Computed values

| compound | symmetry | system | functional | remark | result |
|---|---|---|---|---|---|
| α-cristobalite SiO2(101) with 4.9 single silanols per nm² | - | band of the O-H stretch of OH bonded to Hf (the 3rd highest in wavenumber of 3 such; one mode per cell) at the reacting site before the step Hf-O-H* + ZnEt2 → Hf-O-ZnEt* + C2H6 (earlier: HfCl4 binds at O-H and loses Cl as HCl, then H2O replaces the grafted group's Cl with OH, releasing HCl (three times)), 1.6 nm² cell | GGA-PBEsol | - | mean bond distance of the stretching bonds 0.973 angstrom |
| thermal ALD of Mo2N on Mo/N-terminated β-Mo2N(001) from Mo(CO)6, then H2, then NH3 | - | doses: 10 Pa for 2 s then 100 Pa for 10 s then 100 Pa for 10 s, with 5 s purges | a mean-field microkinetic model on rev-vdW-DF2 (worse than guessing on published processes) | this model missed its lab check; the model lacks some of a nitride's states, so a lack of growth may be false; growth from the precursor alone may be false; the model has no sink for the precursor's carbon, so any that stays limits growth; saturation is unsure, as dense layers rebuild the surface; self-limited growth, off the film's composition | net Mo GPC at 200 °C 2.7 atoms/nm²; net N GPC at 200 °C 2.7 atoms/nm² |
| Ru at the Ir(111)/TaN(0001) coincidence interface with N-terminated WC-type TaN | - | one solute per 1.02 nm² of interface, lattice-matched at 16:13 surface cells with a 13.9° twist, mismatch strain of 2.7% and 2.7% taken up by TaN | RPBE | not checked against measurements; an idealized interface, with no sites tried inside the TaN | energy change on moving the solute from a substitutional site in bulk Ir to the most stable segregation site -0.08 eV |
| Rh (elemental rhodium) | Fm-3m | interstitial helium atom at the 1/2⟨110⟩ edge dislocation, slip vector 1/2⟨110⟩ on (111), line sense along ⟨112⟩, one defect per 9.3 Å of dislocation length | GGA-PBEsol | - | bulk value of the shortest He bond length 1.78 angstrom; Löwdin atomic charge on He (bulk) 0.20 e |
| β-Si3N4(0001) with 6.0 NH2 and 6.0 NH per nm² | - | C atom (in a molecule with no bond to the surface; bonded to 3 H and C; one of 12 alike) of intact adsorbed Hf(OtBu)4, coverage 0.67 per nm² | PBEsol ΔSCF on r²SCAN+rVV10 geometries | its lab check passed, but had no case like this | binding energy Eb of the carbon 1s level with respect to the vacuum level of the surface without adsorbates (calibrated to one measured line) 289.31 eV |
| amorphous InGaZnO_x (In/Ga/Zn molar ratio 1/2/1) | - | hydroxyl's O at interstitial H (charge +1) | r²SCAN ΔSCF | a learned potential made the glass; without the cell's charged background, about 0.2 eV higher per unit of positive charge; some sites include a lasting rearrangement of the glass | O 1s XPS binding energy shift from the oxygen average of the defect-free film, mean of the 5 sites coordinated to 1 In and 1 Ga 1.41 eV; avg. ΔBE(O 1s) (3 sites bonded to 1 In + 1 Ga + 1 Zn, vs. mean O BE of the defect-free film) 1.69 eV |
| aqueous reaction of OH⁻ and N(CH3)4⁺ with Si(NH2)2(OH)-NH2 (a model cluster for Si3N4) that breaks the Si–N bond | - | 3 more waters included explicitly, 1 mol dm⁻³ etchant with its components already associated, proceeds associatively | PBE0-D3(BJ)/SMD//B3LYP-D4 | this method missed its lab check; the change with temperature is unreliable; ωB97M-V's Si-N barriers are far below those from measured etch rates | log10 of the pseudo-first-order Eyring rate constant per bond in s⁻¹ at 80 °C and 1 mol/L preassociated etchant 1.7 |
| Be on Zr's site in amorphous Zr41Si11N48 | - | mean over sites | RPBE on r²SCAN geometries | not checked against measurements; a learned potential made the glass; only 1 site gave a value; sites were chosen for an easy hop of the host's atom | vacancy binding energy, Eb, with a neighbouring Zr vacancy (positive if attractive) -0.49 eV; Ea(vacancy hop) − Ea(Zr self-hop), from barrier difference minus vacancy binding -0.50 eV |
| SiHCl3* → SiCl3* + H* over Si-terminated Mo3Si(110) in the presence of 3.7 PF3 per nm² | - | slab area 1.35 × 10⁻¹⁴ cm² per cell | rev-vdW-DF2 | this method missed its lab check on clean surfaces' barriers; any barrier to entering the layer is left out | transition-state energy referenced to the vapour-phase reactant -0.13 eV |
| gas-phase dissociative ionization e⁻ + V(SMe)4 → V(SMe)3⁺ (rearranged) + SMe + 2 e⁻ | - | - | B2GP-PLYP-D3(BJ)//ωB97X-D3(BJ) | not checked against measurements; spin-contaminated | 0 K thermochemical limit for the reaction 10.19 eV |
| clean (110) surface of InP | - | C atom (in C2H6In; bonded to 3 H and In; C-In 2.16 Å) of the adsorbed product of the step InMe3 → InMe2* + Me*, at a coverage of 0.68/nm² | r²SCAN ΔSCF on r²SCAN+rVV10 geometries | not checked against measurements; the product may have lower forms | C 1s core-electron binding energy shift (ΔCEBE) from C attached to 3 H and one In in gaseous Me3In -0.68 eV; initial-state part of the C 1s shift relative to C bonded to 3 H and In in gaseous InMe3 0.88 eV; screening contribution to the C 1s binding-energy shift relative to C bonded to 3 H and In in trimethylindium vapour -1.56 eV |
| amorphous In-Zn-O with In:Zn = 5:1 | - | metal with a share of the trapped electrons at interstitial H (charge -1; with two electrons trapped on metals) | r²SCAN | such values missed their lab check, which had only other elements; a learned potential made the glass; most sites may ionize in a larger cell; some sites aren't minima in HSE06; most sites include a lasting rearrangement of the glass; most sites are probably less stable than at charge +1 | mean absolute nuclear quadrupole coupling constant C_Q of indium-115 across the 14 sites with 5 bonded oxygen neighbours 232 MHz |
| reaction Ru(PhEt)(chd)* → Ru(cyclo[CH2CHCHCHCHCH])(PhEt)* + H* on Ru(10-15) precovered with 5.9 O per nm² | - | 1.69 nm² cell, PhEt: ethylbenzene, chd: 1,3-cyclohexadiene | harmonic transition-state theory on rev-vdW-DF2 | this method missed its lab check on clean surfaces' barriers; the layer rearranges into a higher form than its reference, and a lower one may exist; the search may have missed a lower arrangement of the layer; may be too fast, as any rise to the separated fragments isn't counted | log10 of the reactive sticking probability at 300 °C, assuming no blocking by the layer 0.0 |
| bare monoclinic HfO2(001) | - | surface O atom (bonded to 2 Hf, and to Al of the adsorbate; 0.1 Å below the adsorbate-free surface's top heavy atom) beside intact adsorbed AlMe2(OiPr), coverage 0.95 per nm² | r²SCAN+rVV10 | the surface is metastable, as it has a lower form; at best metastable, as a reacted form is lower; a bond of the surface opens | minimum bond distance r_min(O–Hf) 2.03 angstrom; length of the longest oxygen–hafnium bond 2.16 angstrom; surface–adsorbate O–Al bond length 1.79 angstrom |
| SiH2I2 on nickel-terminated δ-Ni2Si(100) (axes b < a < c) with a pre-existing silicon coverage of 13.4 atoms per nm² | - | slab area 1.05 × 10⁻¹⁴ cm² per cell | optB88-vdW//rev-vdW-DF2 | the same calculation in rev-vdW-DF2 missed its lab check on clean surfaces | ΔE_ads (negative for stable adsorption) -0.73 eV |
| amorphous InGaZnO_x (In/Ga/Zn molar ratio 2/1/1) | - | H atom (neighbours Zn at 1.70 Å (which has 3 O), In at 1.85 Å (4 O), In at 2.26 Å (4 O); nearest O at 2.37 and 2.48 Å) at an O vacancy holding one H (charge -1; as H on metal; the missing O was bonded to 3 In and 1 Zn; nearest metals Zn at 1.7 Å, In at 1.9 Å, In at 2.0 Å, In at 2.4 Å and Ga at 3.7 Å) | r²SCAN | such values missed their lab check, which had only other elements; a learned potential made the glass; it may ionize in a larger cell; metals trap two of the electrons, and in HSE06 such forms are almost never as stable as charge +1 | ²H QCC (C_Q) 0.059 MHz; asymmetry parameter η of the electric field gradient tensor 0.34 |